Simulation summary

ωB97X-D3(BJ) predicts that the transition state of the gas-phase ligand exchange Pt(CH3)2(cod) + AlCl3 → Pt(CH3)(cod)Cl + Al(CH3)Cl2 (singlet path; cod: 1,5-cyclooctadiene) has a Al-C distance (forming bond) of 1.97 Å and a Al-C Mayer bond order (forming bond) of 0.93. ωB97X-D3(BJ) gives the reactant-side complex (gas-phase ligand exchange, Al(CH₃)₂Cl + Al(C₂H₅)₃ → Al(C₂H₅)(CH₃)Cl + Al(C₂H₅)₂(CH₃)) (multiplicity: singlet) a Al-C distance (longer bond that the reaction forms) of 3.75 Å and a Al-C Mayer bond order (longer bond that the reaction forms) of 0.00. ωB97X-D3(BJ) predicts that the reactant complex of the gas-phase ligand exchange Ru(C2H5)Cp(CO)2 + AlCl3 → Ru(C2H5)Cl(CO)2 + AlCpCl2 (multiplicity: singlet) has a Al-C distance (bond that the reaction forms) of 4.18 Å and a Al-C Mayer bond order (bond that the reaction forms) of 0.00. ωB97X-D3(BJ) gives the exit-channel complex of the gas-phase AlH(CH₃)₂ + SiH₂Cl₂ → AlH₂(CH₃) + SiHCl₂CH₃ ligand exchange (multiplicity: singlet) a Al-C distance (bond that the reaction breaks) of 3.72 Å, a Al-C Mayer bond order (bond that the reaction breaks) of 0.00, a Si-H distance (bond that the reaction breaks) of 2.86 Å, a Si-H Mayer bond order (bond that the reaction breaks) of 0.05, a Al-H distance (bond that the reaction forms) of 1.60 Å and a Al-H Mayer bond order (bond that the reaction forms) of 0.89.